Simulation summary

thulium niobium oxide (TmNb₃O₆) (space group No. 182) by DFT (r2SCAN) → D_calc 7.22 g/cm³, energy relative to competing phases -26 meV per atom